First-principles data

| Compound | Symmetry | Case | Theory | Remark | Result |
|---|---|---|---|---|---|
| SrHfO$_3$ | R3m, rhombohedral | external pressure of 5 GPa | PBEsol | doubtful | mean distance to the closest neighbouring atom 2.167 Å; shortest Sr–neighbor distance in the first coordination shell 2.748 Å; maximum first-shell Sr–neighbour separation r$_{max}$ 3.012 Å |
| ZrW$_4$Ti$_3$Si$_8$ | Pm, monoclinic | uniaxial strain ∥ [100]: +1.5%, transverse dimensions constant | PBE | - | mean distance to the closest neighbouring atom 2.530 Å; shortest Si–neighbor distance in the first coordination shell 2.487 Å; maximum first-shell Si–neighbour separation r$_{max}$ 3.080 Å |
| ScBN$_2$ | P3m1, trigonal | at the lattice parameters of AlBN$_2$ | PBEsol | - | mean distance to the closest neighbouring atom 1.604 Å; mean bond length between the Sc site and its 4 nearest neighbours 1.897 Å |
| Ga$_5$AlP$_3$As$_3$ | Pmm2, orthorhombic | uniaxial strain ∥ [001]: +2%, transverse dimensions constant | PBEsol | - | mean distance to the closest neighbouring atom 2.414 Å; shortest Ga–neighbor distance in the first coordination shell 2.388 Å; maximum first-shell Ga–neighbour separation r$_{max}$ 2.452 Å |
| Cd7S5Se2 | I-4m2 | +1.12% shear strain between [001] and [110] | PBEsol | - | mean distance to the closest neighbouring atom 2.545 Å; shortest S–neighbor distance in the first coordination shell 2.530 Å; maximum first-shell S–neighbour separation r$_{max}$ 2.535 Å |
| TaMoTe$_4$ | - | two-dimensional structure | PBE | - | mean distance to the closest neighbouring atom 2.778 Å; thickness excluding van der Waals radii 4.335 Å; lattice parameter a 3.362 Å; cell length b 13.06 Å; mean bond length between the Mo site and its 8 nearest neighbours 2.819 Å |
| WMo$_3$S$_6$Te$_2$ | Imm2, orthorhombic | (010) biaxial strain, ε$_∥$ = +3%, ε$_⊥$ = 0 | r2SCAN+D3(BJ) | - | mean distance to the closest neighbouring atom 2.473 Å; shortest Te–neighbor distance in the first coordination shell 2.716 Å; maximum first-shell Te–neighbour separation r$_{max}$ 2.723 Å |
| rhombohedral graphite (C) | R-3m | +1.5% biaxial strain in the (0001) plane, other dimensions held | rev-vdW-DF2 | - | mean distance to the closest neighbouring atom 1.445 Å; shortest C–neighbor distance in the first coordination shell 1.445 Å; maximum first-shell C–neighbour separation r$_{max}$ 1.445 Å |
| In2AlGaN4 | P3m1 | +1.6% uniaxial strain along [11-20], other dimensions held | PBEsol | - | mean distance to the closest neighbouring atom 1.980 Å; shortest Al–neighbor distance in the first coordination shell 1.873 Å; maximum first-shell Al–neighbour separation r$_{max}$ 2.015 Å |
| NaLuAl$_4$ | Pm, monoclinic | at the lattice parameters of NaScAl$_4$ | PBEsol | - | mean distance to the closest neighbouring atom 2.822 Å; mean bond length between the Lu site and its 14 nearest neighbours 3.159 Å |
| CdTa2O6 | C2/m | on the lattice of CdV2O6 | PBEsol | - | mean distance to the closest neighbouring atom 1.883 Å; mean bond length between the Ta site and its 4 nearest neighbours 1.865 Å |
| RuIr$_2$NiSi$_8$ | Cm, monoclinic | at the lattice parameters of RuCo$_2$NiSi$_8$ | PBE | - | mean distance to the closest neighbouring atom 2.313 Å; mean bond length between the Ir site and its 8 nearest neighbours 2.399 Å |
| InGaO$_3$ | Cm, monoclinic | uniaxial strain ∥ [010]: +1.5%, transverse dimensions constant | PBEsol | - | mean distance to the closest neighbouring atom 1.946 Å; shortest O–neighbor distance in the first coordination shell 1.856 Å; maximum first-shell O–neighbour separation r$_{max}$ 2.208 Å |
| ordered Zr$_{0.5}$Ti$_{0.5}$Cu | Amm2, orthorhombic | (100) biaxial strain, ε$_∥$ = +1.6%, ε$_⊥$ = 0 | PBEsol | - | mean distance to the closest neighbouring atom 2.584 Å; shortest Zr–neighbor distance in the first coordination shell 2.718 Å; maximum first-shell Zr–neighbour separation r$_{max}$ 3.202 Å |
| ScInGaN3 | Cm | +1.6% biaxial strain in the (100) plane, other dimensions held | PBEsol | - | mean distance to the closest neighbouring atom 2.045 Å; shortest Ga–neighbor distance in the first coordination shell 1.956 Å; maximum first-shell Ga–neighbour separation r$_{max}$ 2.052 Å |
| ordered K$_{0.5}$Na$_{0.5}$F | R$\bar{3}$m, rhombohedral | sheared by +2.25% between the [11$\bar{2}$0] and [0001] axes | PBEsol | - | mean distance to the closest neighbouring atom 2.415 Å; shortest F–neighbor distance in the first coordination shell 2.362 Å; maximum first-shell F–neighbour separation r$_{max}$ 2.615 Å |
| In$_2$GaN$_3$ | P3m1, trigonal | sheared by +3% between the [1$\bar{1}$00] and [0001] axes | LDA | - | mean distance to the closest neighbouring atom 2.026 Å; shortest In–neighbor distance in the first coordination shell 2.098 Å; maximum first-shell In–neighbour separation r$_{max}$ 2.158 Å |
| GeSc$_2$Se$_2$Te$_2$ | I$\bar{4}$m2, tetragonal | (001) biaxial strain, ε$_∥$ = -3.6%, ε$_⊥$ = 0 | r2SCAN | - | mean distance to the closest neighbouring atom 2.748 Å; shortest Ge–neighbor distance in the first coordination shell 2.788 Å; maximum first-shell Ge–neighbour separation r$_{max}$ 2.800 Å |
| PdNi$_7$Si$_8$ | Cm, monoclinic | (001) biaxial strain, ε$_∥$ = -3%, ε$_⊥$ = 0 | PBEsol | - | mean distance to the closest neighbouring atom 2.242 Å; shortest Ni–neighbor distance in the first coordination shell 2.212 Å; maximum first-shell Ni–neighbour separation r$_{max}$ 2.684 Å |
| BaTiO$_3$ | P4mm, tetragonal | at the lattice parameters of PbTiO$_3$ | PBE | - | mean distance to the closest neighbouring atom 2.046 Å; mean bond length between the Ba site and its 4 nearest neighbours 2.739 Å |
| BiSbS$_3$ | - | two-dimensional structure | PBEsol | - | mean distance to the closest neighbouring atom 2.698 Å; thickness excluding van der Waals radii 6.588 Å; lattice parameter a 3.923 Å; cell length b 20.43 Å; average first-shell bond length around the S site 2.798 Å |
| FeSi-type RuSi | P213 | -2.25% biaxial strain in the (001) plane, other dimensions held | PBE | - | mean distance to the closest neighbouring atom 2.382 Å; shortest Ru–neighbor distance in the first coordination shell 2.382 Å; maximum first-shell Ru–neighbour separation r$_{max}$ 2.870 Å |
| Sb$_2$PCl$_2$I | - | two-dimensional structure | PBEsol | - | mean distance to the closest neighbouring atom 2.642 Å; thickness excluding van der Waals radii 8.222 Å; lattice parameter a 3.937 Å; cell length b 8.451 Å; average first-shell bond length around the Sb site 2.939 Å |
| Sr$_3$HfTi$_2$O$_9$ | P4/mmm, tetragonal | sheared by +2.25% between the [100] and [001] axes | PBE | doubtful: the cell may not be fully relaxed | mean distance to the closest neighbouring atom 2.134 Å |